Task: estimate the r2SCAN result for PtCo2Si6 in Immm (remark: doubtful: it includes the strain energy of another functional's geometry).
Answer: formation energy per atom -0.44 eV/atom

Task: estimate the PBEsol result for niobium diphosphide (NbP2) in P6/mmm.
Answer: formation energy per atom -0.02 eV/atom

Q: What does MACE-MPA-0 (machine-learned potential) give for Pb2CdTe3 in P-3m1?
A: The formation energy per atom is -0.39 eV/atom.

Task: estimate the PET-OMAD-S (machine-learned potential) result for Pb2SSe in P4/mmm.
Answer: formation energy per atom -0.53 eV/atom

Q: What does PBEsol give for Nb2TaN3 in P-6m2?
A: The formation energy per atom is -1.33 eV/atom.

Task: estimate the PBEsol result for HgClI in P-4m2 (remark: doubtful: it includes the strain energy of another functional's geometry).
Answer: formation energy per atom -0.58 eV/atom

Task: estimate the SevenNet-0 (machine-learned potential) result for FeCoPtNi in Pmmm.
Answer: formation energy per atom -0.06 eV/atom

Task: estimate the PET-OMat-S (machine-learned potential) result for Pd3Hg in I4/mmm.
Answer: formation energy per atom -0.13 eV/atom

Task: estimate the PET-OMat-S (machine-learned potential) result for ZrTi3MoN5 in R3m.
Answer: formation energy per atom -1.45 eV/atom

Q: What does PBEsol give for HfMoTiN3 in Imm2?
A: The formation energy per atom is -1.44 eV/atom.

Task: estimate the PBE result for NaCl-type yttrium monosulphide.
Answer: formation energy per atom -2.01 eV/atom

Task: estimate the r2SCAN+rVV10 result for WTaS4 in P2/m (remark: doubtful: it includes the strain energy of another functional's geometry).
Answer: formation energy per atom -0.94 eV/atom